With r²SCAN, we obtain for Mo2InGaO8 (space group Imm2, No. 44) (at 5 GPa) a d_max from Mo to its first coordination shell of 2.037 Å and a ΔV/V_0 of -2.188 %.
With r²SCAN, we obtain for MoCo3SiGe3 (space group P1, No. 1) (at 5 GPa) a d_max from Mo to its first coordination shell of 2.879 Å and a ΔV/V_0 of -2.655 %.
With GGA-PBEsol, we obtain for MoAu4 (space group C2/m, No. 12) ((010) biaxial strain, ε = +2%) a d_max from Mo to its first coordination shell of 2.892 Å and a (010) out-of-plane strain of -3.074 %.
Calculations on MoOs3 (space group Pmmn, No. 59) ((100) biaxial strain, ε = +1.5%) with r²SCAN yield a d_max from Mo to its first coordination shell of 2.819 Å and a (100) out-of-plane strain of -0.952 %.
With r²SCAN, we obtain for TiNb2Mo3 (space group Cmmm) (+0.75% biaxial strain in the (010) plane) a d_max from Mo to its first coordination shell of 2.790 Å and a (010) out-of-plane strain of -1.110 %.
Calculations on Mo2SnSe6 (space group Cm, No. 8) ((001) biaxial strain, ε = -0.8%) with r²SCAN+D3(BJ) yield a d_max from Mo to its first coordination shell of 2.588 Å and a (001) out-of-plane strain of 0.439 %.
Calculations on Ti4Mo3 (space group C2/m) (+3% biaxial strain in the (100) plane) with r²SCAN yield a d_max from Mo to its first coordination shell of 2.835 Å and a (100) out-of-plane strain of -3.293 %.
Calculations on Nb4Mo8IrRh3 (space group Cm) (-3% biaxial strain in the (001) plane) with r²SCAN yield a d_max from Mo to its first coordination shell of 3.232 Å and a (001) out-of-plane strain of 2.193 %.
Calculations on wolframite-type NiMoO4 (space group P2/c, No. 13) ((001) biaxial strain, ε = -2%) with HSE06 yield a d_max from Mo to its first coordination shell of 2.123 Å and a (001) out-of-plane strain of 1.571 %.
Calculations on Mo3SSe5 (space group Cm, No. 8) ((001) biaxial strain, ε = +0.75%) with r²SCAN+D3(BJ) yield a d_max from Mo to its first coordination shell of 2.536 Å and a (001) out-of-plane strain of -0.237 %.
With r²SCAN, we obtain for Ta2MoWSi2C6 (space group Cm, No. 8) ((001) biaxial strain, ε = -1.2%) a d_max from Mo to its first coordination shell of 2.119 Å and a (001) out-of-plane strain of 1.087 %.
Calculations on Mo4WAl (space group C2/m, No. 12) ((001) biaxial strain, ε = +1%) with r²SCAN yield a d_max from Mo to its first coordination shell of 3.238 Å and a (001) out-of-plane strain of -0.820 %.
Calculations on MoCo5 (space group Cmmm, No. 65) ((100) biaxial strain, ε = -3%) with r²SCAN yield a d_max from Mo to its first coordination shell of 2.578 Å and a (100) out-of-plane strain of 3.632 %.
With GGA-PBEsol, we obtain for Mo4Rh8Co3Ni (space group Cm, No. 8) ((010) biaxial strain, ε = +1%) a d_max from Mo to its first coordination shell of 2.778 Å and a (010) out-of-plane strain of -0.715 %.
With r²SCAN, we obtain for W3MoGe2Si6 (space group Pm, No. 6) (+3% uniaxial strain parallel to [010]) a d_max from Mo to its first coordination shell of 2.683 Å and an average Poisson strain of -0.363 %.
With r²SCAN+D3(BJ), we obtain for NbWMoSe6 (space group Cm, No. 8) ((010) biaxial strain, ε = -3%) a d_max from Mo to its first coordination shell of 2.530 Å and a (010) out-of-plane strain of 1.194 %.